Simulation summary

According to r²SCAN, tetragonal In2Po4Ra [P4/nbm] has a net magnetic moment of 0.0 μB per atom.
At the r²SCAN+rVV10 level, tetragonal Cs2I6W [I4/mmm] (remark: the magnetic order is undecided) shows a net magnetic moment of 0.0 μB per atom.